Q: What does DD-PBE0 on HSE06 geometries give for an O self-interstitial paired with interstitial H in monoclinic HfO₂ (charge 0, spin 1/2, about C1 symmetry, nucleus: O with 3 Hf at 2.03 to 2.11 Å, 2.35 Å from the atom with the most spin) (remark: this charge is never the stable one)?
A: The ¹⁷O isotropic hyperfine coupling constant is -25.0 MHz, the anisotropic ¹⁷O hyperfine coupling constant b (A∥ = a + 2b) is -13.2 MHz, the ¹⁷O CQ is 1.03 MHz and the N↑ − N↓ in the atom's Voronoi cell is 0.075 electrons.

Task: estimate the r2SCAN+rVV10 result for the reaction SiMe2(nBu)(NMe2) → SiMe2(nBu)* + NMe2* (SiMe2(nBu)(NMe2) = butyl(dimethylamino)dimethylsilane) on clean W(110) (1.13 nm² supercell) (remark: this method missed its lab check on barriers; a lower path may exist; crowded by its periodic images).
Answer: activation energy Ea referenced to the adsorbed state 0.54 eV and apparent activation energy relative to the separated reactants -1.18 eV

Q: What does r2SCAN+rVV10 give for the reaction S (adatom) + Si (top layer) → S (top layer) + Si (adatom) (an adatom's exchange into the top layer) on bare Si(001)-2×1 surface (2.36 nm² surface cell) (remark: not checked against measurements; a bare dimer is flat rather than buckled in some state; its electronic state is in doubt)?
A: The Ea is 2.01 eV and the reverse barrier is 0.86 eV.

Q: What does rev-vdW-DF2 give for Co₂Al₅ (P6₃/mmc, hexagonal)?
A: The ΔHf(298 K), harmonic approximation is -0.458 eV atom⁻¹.